DFT results

At the DFT-r2SCAN level, Pd diffusion along the Cu(111)/β-Si3N4(0001) coincidence interface (matched at 9:1 surface cells, rotated by 0°, Si3N4 strained by -0.3% and -0.3%) (remark: this method missed its lab check; an idealized interface) shows a migration barrier of the Pd_Cu–V_Cu complex in the [-101] direction of 1.15 eV and a migration barrier of the Pd_Cu–V_Cu complex in the [1-21] direction of 1.15 eV.

According to PBE0-D3(BJ)//ωB97X-D3(BJ), the gas-phase reaction Zr(OH)3Cl + H2O → Zr(OH)4 + HCl (remark: the same calculation in ωB97M-V missed its lab check on transition metals' reaction enthalpies) has a molar reaction enthalpy Δ_rH at T = 298 K of 45.1 kJ/mol.

At the rev-vdW-DF2 + harmonic transition-state theory level, inward diffusive transport of N at the mixed Ni–Si termination of NiSi(010) (axes b < a < c, 1.7 N atoms/nm², from its most stable site on the surface to that up to 2.15 Å deep) (remark: not checked against measurements; a whole plane shifted sideways, so it may depend on the slab's size) shows a log10 k (k in s⁻¹) at 200 °C of -10.5, a log10 k (k in s⁻¹) at 300 °C of -6.4 and a log10 k (k in s⁻¹) at 400 °C of -3.5.

According to r²SCAN+rVV10, a shorted capacitor of polar (Pca21) Hf0.5Zr0.5O2 (001) between RuAl(110) electrodes (8 cation planes thick, ordered alloy, CsCl-type RuAl strained to fit the film, abrupt single-domain model, polarization counted from cubic fluorite, with 1/2 N added for each outermost cation at its top interface, polarized toward the top interface) (remark: not checked against measurements) has an out-of-plane internal field E_int in the film (positive if parallel to the polarization) of -1.3 MV/cm.

According to HSE06 (relaxed in HSE06), H_i in a-In-Al-O (In:Al = 2:1) (remark: a learned potential made the glass; not checked against measurements; some of its traps are shallow in r2SCAN, and may ionise in a larger cell) has an inter-site SD of the energy change on going from the hydride to a hydroxyl beside two trapped electrons at net charge -1 of 0.43 eV.

At the DFT-r2SCAN level, an O atom (bonded to 2 Ga and 1 Zn; 2.73 Å from the defect) at an O vacancy with one H 2.5 Å away (charge -1; as H on metal; the missing O was bonded to 2 In, 1 Ga and 1 Zn; the metals nearest to the vacant site are In at 1.8 Å, In at 1.9 Å, Ga at 2.3 Å, Zn at 2.5 Å and Zn at 3.7 Å) in a-In–Ga–Zn–O with cation ratio In:Ga:Zn = 1:3:2 (remark: not checked against measurements; a learned potential made the glass; metals trap two of the electrons, and in HSE06 such forms are almost never as stable as charge +1; without the cell's charged background, about 0.2 eV higher per unit of positive charge; with the core hole its sign may differ) shows an initial-state O 1s core-level shift (CLS) from the mean O binding energy in the defect-free film of -0.09 eV and an initial-state O 1s core-level binding energy shift relative to the same atom in the defect-free structure of 0.23 eV.

At the HSE06-D3(BJ)//r²SCAN+rVV10 level, the reaction O-H* + TiCl4 → O-TiCl3* + HCl (first ligand exchange) on GaN(0001):OH/H2O (3:1 over the surface Ga atoms) (1.05 nm² cell) (remark: not checked against measurements; the polar slab has an unscreened field) shows a reaction energy at the most stable site found, from separated reactants to separated products of -1.42 eV.

At the r²SCAN+rVV10 level, C2H6 adsorbed on chlorinated m-HfO2(-111) (2.3 nm⁻² terminal Cl, 6.9 nm⁻² bridging Cl) (coverage 0.76 per nm², intact) shows a minimum non-bonding separation of adsorbate H from surface Hf of 3.62 Å, a largest change in carbon-hydrogen bond length on adsorption of 0.002 Å and a largest-magnitude change in C-C bond length on adsorption (signed) of 0.000 Å.

According to HISS, a nearest-neighbor N_O–Va_O pair in bixbyite In2O3 in No. 206 (net spin 0 μB at charge +3 and 1 μB at charge +2, in a metastable form at charge +2) (remark: one charge is never the lowest (negative U); the pair isn't bound at some charges; from an extrapolated curve; such barriers missed their lab check, and real ones can be far lower) has a classical thermal barrier for electron capture from the 1D configuration-coordinate model, starting charge state +3 of 0.01 eV and an E_b (Marcus), electron capture, q = +3 of 0.02 eV.

At the r²SCAN+rVV10 level, Mg- and Mo-codoped o-HfO2 (Pca2₁), Mg at 6.25% and Mo at 6.25% of the cation sublattice (stress-free, one quasi-random Hf28Mg2Mo2O64 cell, uniform polarization reversal with the polar and spacer layers swapping roles) (remark: another path to the same state is lower) shows a volume per cation at the transition state of 34.72 Å³ and a calculated band-gap energy (at the transition state) of 2.5 eV.

According to DFT-r2SCAN, a nearest-neighbor In_Ga–Li_Ga pair in beta-Ga2O3 (charge -2, on the Ga site with 6 O at 1.94 to 2.07 Å) has a Bader atomic charge at a single O site (distance to defect centre: 1.4 Å) of -1.31 e, a Bader atomic charge at a single O site (distance to defect centre: 1.5 Å) of -1.31 e, a Bader atomic charge at a single O site (distance to defect centre: 2.4 Å) of -1.31 e, a Bader atomic charge at a single O site (distance to defect centre: 2.6 Å) of -1.30 e, a Bader atomic charge at a single Ga site (distance to defect centre: 2.6 Å) of 1.99 e and an avg. Bader charge (2 O sites, 2.7 Å from defect center) of -1.31 e.

According to optB86b-vdW on r²SCAN geometries, Ga_Ni in NiSi2 in No. 225 (remark: not checked against measurements) has a defect formation energy of dissolved Ga, chemical potentials fixed by bulk Ga and bulk Ni of 3.24 eV.

According to r²SCAN+rVV10, the reaction NH2* + H* → NH3(g) (recombinative desorption) at two neighbouring top atoms (In-NH2 and In-H) on otherwise hydrogen-covered InN(0001) surface (H on three top atoms in four, 1.30 nm² cell) (remark: the surface rearranged as it relaxed) has a R(N-H) in the transition-state geometry, new bond of 1.69 Å, a R(In-H) in the transition-state geometry, bond broken of 1.86 Å, a R(In-N) in the transition-state geometry, bond broken of 3.91 Å and a lower bound on ν‡ (imaginary mode, absolute value) of 944 cm-1.

According to DFT-HSE06, Ag_Hf in HfZrO4 in No. 7 (net spin 0 μB at charge -1 and 1 μB at charge -2) has a generalised configuration coordinate offset ΔQ between the -1 and -2 charge states of 1.97 amu^½ Å and a ΔR_max between charge states -1 and -2 of 0.15 Å.

At the r²SCAN+rVV10 level, the band of the Si-O stretch of OH bonded to Si (mixed with the bend of OH bonded to Si; motion of the slab's own bonds; 8 modes per cell) at the reacting site before the step O-H* + SiPh(OMe)3 → O-SiPh(OMe)2* + MeOH on (101)-oriented alpha-cristobalite SiO2 with 4.9 Q3 Si-OH surface sites per nm² (1.6 nm² cell) (remark: such values missed their lab check in r2SCAN+rVV10) shows an ω_harm (intensity-weighted mean) of 919 cm-1 and a harmonic wavenumber after deuteration (H → D) of 872 cm-1.

At the B3LYP-D4/C-PCM with no outer waters level, [Ag(C3H3N2)2]⁻ in aqueous solution (linear, singlet, ligand bound by 2 ring N; ligand, in any protonation state: imidazole) shows an Ag-N(ring) coordination bond length of 2.078 Å.

According to DFT-HSE06, an O vacancy with added H near the interface of monoclinic HfO2(001) on amorphous SiO2 (2.5 Å into the monoclinic HfO2 from interface 1) (remark: one site in one model; a nearby site is lower; a lower state of another sort isn't counted; not checked against measurements) has a binding energy (positive if bound) relative to interstitial H 4.7 Å into the monoclinic HfO2 (Fermi level at mid-gap of monoclinic HfO2) of 0.78 eV.

According to r²SCAN + Landauer transport, Ru at the Σ9 (221)[1-10] symmetric tilt grain boundary in fcc Rh (substituting for Rh, 4.62 solute atoms per nm²) (remark: this method missed its lab check on pure metals' clean boundaries; may not be converged) has a RA_doped − RA_clean of 0.076 fΩ m², a RA of 0.480 fΩ m², an average reflection probability R of 52.0 % and a Landauer–Büttiker conductance per unit area of 1.084 ×10¹⁵ S/m².

According to PBEsol on HSE06 geometries, a Si vacancy (charge 0; 7.7 Å into the Si from the interface; nearest its centre are Si at 1.9 Å, Si at 2.0 Å and Si at 2.1 Å) in a stack of SiO2/Si(001) stack compressed biaxially by 1.5% (remark: atoms' shifts narrowly missed their lab check; one small model of the interface) has an initial-state Si 2p XPS shift produced by the defect at a single atomic site 1.9 Å from its center of 0.65 eV, an initial-state Si 2p XPS shift produced by the defect at a single atomic site 2.0 Å from its center of 0.48 eV, an initial-state contribution to the defect-induced Si 2p binding-energy shift ΔE_B, averaged over 2 atoms at a distance of 2.1 Å from the defect center of 0.37 eV, an initial-state contribution to the defect-induced Si 2p binding-energy shift ΔE_B, averaged over 2 atoms at a distance of 3.5 Å from the defect center of 0.30 eV, an initial-state Si 2p XPS shift produced by the defect at a single atomic site 3.6 Å from its center of 0.27 eV and an initial-state Si 2p XPS shift produced by the defect at a single atomic site 3.7 Å from its center of 0.27 eV.

According to RPBE, W diffusion along the Σ19 (116)[1-10] symmetric tilt grain boundary in bcc Mo (remark: the same calculation in r2SCAN missed its lab check) has an energy change on segregation from the lowest-energy site in bulk Mo (negative if energetically favourable) of 0.00 eV.

According to one-shot HSE06 on r²SCAN+rVV10 orbitals and geometries, a substrate-free ZrO2 film 6 cation layers thick, cut parallel to the (-111) plane of the monoclinic P21/c crystal (bare, doped with 1 Ba for Zr and 1 O vacancy per 44 Å² cell, dopants in the outermost cation layer) (remark: the same calculation in r2SCAN+rVV10 missed its lab check) has a segregation energy of Ba from the film's middle, negative if favorable of -2.975 eV per Ba.

According to HSE06 ΔSCF on r²SCAN geometries, an O atom (neighbours Ga at 1.86 Å (which has 4 O), Zn at 2.03 Å (3 O), In at 2.15 Å (6 O), Zn at 2.45 Å (5 O); 3.5 Å from the defect) at an O vacancy with one H 3.7 Å away (charge -1; as H on metal; the missing O was bonded to 2 In and 2 Zn; the metals nearest to the vacant site are Zn at 1.8 Å, In at 2.0 Å, Zn at 2.3 Å, In at 2.7 Å and In at 3.4 Å) in a-In–Ga–Zn–O with cation ratio In:Ga:Zn = 5:1:6 (remark: not checked against measurements; a learned potential made the glass; it may ionize in a larger cell; metals trap two of the electrons, and in HSE06 such forms are almost never as stable as charge +1; without the cell's charged background, about 0.2 eV higher per unit of positive charge) has an O 1s chemical shift in binding energy, referenced to the average of all O sites in the defect-free film of -0.51 eV.

According to RPBE//rev-vdW-DF2, the SiH3Cl* → SiH3* + Cl* step on IrSi(011) with Si termination, axes b < a < c, and 5.1 F per nm² preadsorbed (1.57 nm² cell) (remark: not checked against measurements; it may split as it lands) has a ΔE_rxn (species adsorbed separately) of -0.38 eV.

At the DFT-HSE06 level, the P21/c monoclinic phase of HfO2 with Ca dopants on 3.12% of cation sites and Ta co-dopants on 6.25% (stress-free, one quasi-random Hf29Ta2CaO64 cell) (remark: not checked against measurements) shows a pseudocubic short-axis length of 5.126 Å, an intermediate edge length of the pseudocubic cell of 5.174 Å and a longest edge of the pseudocubic cell of 5.302 Å.

According to rev-vdW-DF2, one tin atom incorporated on the silicon sublattice of ScSi at 0.4 Å below the scandium-terminated (010) face (axes c < a < b) (remark: this method missed its lab check on pure metals) has a formation energy of substitutional Sn on the Si site (relative to bulk solid α-Sn and Si) of 0.40 eV.

According to r²SCAN with half a core hole, an O atom (neighbours Ga at 1.85 Å (which has 4 O), Ga at 1.90 Å (4 O), Zn at 1.94 Å (4 O); 2.88 Å from the defect) at an O vacancy (charge +2; the missing O was bonded to 1 Ga and 3 Zn; nearest metals Zn at 2.1 Å, Ga at 2.3 Å, Zn at 2.5 Å, Zn at 2.7 Å and Zn at 2.9 Å) in amorphous Ga-Zn oxide (Ga:Zn = 1:2) (remark: such values missed their lab check; a learned potential made the glass; includes a lasting rearrangement of the glass) has a shift in the O K-edge absorption threshold with respect to the same atom without the defect of 0.11 eV and an O K-edge XANES centroid shift (same atom, with defect minus without) of -0.20 eV.

At the DFT-r2SCAN level, zinc-blende-type AlN alloyed with Sb at a cation fraction of 4.17% (stress-free, one quasi-random Al46Sb2N48 cell) (remark: not checked against measurements) shows a total energy difference with respect to the wurtzite phase of 52.1 meV per formula unit.

According to DFT (LDA), polar orthorhombic (Pca21) Hf0.5Zr0.5O2 with Sr on 3.12% of the cation sites and compensating vacancies on 1.56% of the O sites (clamped to the polar phase's (111) plane at -1% biaxial strain, in its own lowest orientation, one quasi-random Zr16Hf15SrO63 cell) (remark: not checked against measurements) has a pseudocubic short-axis length of 4.987 Å, an intermediate edge length of the pseudocubic cell of 5.020 Å and a longest edge of the pseudocubic cell of 5.184 Å.

At the harmonic transition-state theory on r²SCAN+rVV10//rev-vdW-DF2 level, the reaction CH3OH* → CH3* + OH* on Ru(10-15) precovered with 8.9 O per nm² (1.35 nm² cell) (remark: the same calculation in rev-vdW-DF2 missed its lab check on clean surfaces' barriers; the search may have missed a lower arrangement of the layer) shows a log10 of the forward rate constant in s⁻¹ at 200 °C of -6.6, a log10 of the forward rate constant in s⁻¹ at 300 °C of -3.1, a log10 of the forward rate constant in s⁻¹ at 400 °C of -0.6 and a log₁₀ of the reaction probability per gas-surface collision at 300 °C, without blocking by the layer of -9.0.

At the LDA + Kubo-Greenwood on PBEsol geometries level, In randomly substituted for Cu in Cu in No. 225 (25.0 per 100 lattice sites, atoms at rest, averaged over directions) (remark: the lattice partly rebuilt itself on relaxing; a cell changed shape, which a film might not allow) shows a residual electrical resistivity of 21.4 μΩ·cm and a ρ_res/c (c = defect concentration) of 0.86 μΩ cm per % of sites.

According to ωB97M-V//PBE0-D3(BJ), the gas-phase reaction SnCl2(NCMe) → SnCl2 + MeCN (NCMe: acetonitrile) (remark: not checked against measurements) has a reaction Gibbs free energy at 298 K and 1 bar of 19 kJ/mol, a reaction Gibbs free energy at 500 K and 1 bar of -10 kJ/mol and a reaction Gibbs free energy at 700 K and 1 bar of -39 kJ/mol.

According to r²SCAN with HSE06 band edges, B_As in luzonite Ga3AlAs4 (an ordered alloy) has a (1-/2-) charge transition level above the VBM of 0.35 eV and a (1-/2-) charge transition level below the CBM of 1.32 eV.